CaYAgZn (space group F-43m) | PBEsol (remark: without LO-TO splitting) | top optical phonon 195 cm-1
BaAlSnH (space group P3m1) | PET-OMat-S+D3(BJ) (machine-learned potential) | lowest optical phonon at the zone centre (negative if imaginary) 106.4 cm⁻¹
NiAu3 (space group P4/mmm) | WC | density of states within about 0.2 eV of the Fermi level 0.644 states/eV per atom
Ag2In2Se3S (space group Pm), +2% uniaxial strain along [010] | PET-OMat-S (machine-learned potential) | energy relative to the unstrained cell 1.284 meV/atom | uniaxial stress, positive in tension 0.743 GPa
CdSnAsSb (space group I212121) | HSE06 | energy of formation -0.13 eV/atom
La5YSc2O12 (space group P1) | HSE06 | mean distance from La to its 6 nearest neighbours 2.424 Å
Mg3HgO4 (space group Cmmm) | HSE06 | calculated band gap 2.12 eV
AgZn3InTe5 (space group P1) | TASK | mean electron mass 0.16 m_e
BaSnF4 (space group Amm2) | r2SCAN | energy of formation -3.26 eV/atom
elpasolite K2LiAlH6, -0.8% biaxial strain in the (001) plane | PET-OMat-S (machine-learned potential) | volume 11.9 Å³/atom
SrS3 (space group Aea2) | PBEsol+D3(BJ) | volume 22.8 Å³/atom
CsIS3 (space group R3m) | r2SCAN | volume 33.6 Å³/atom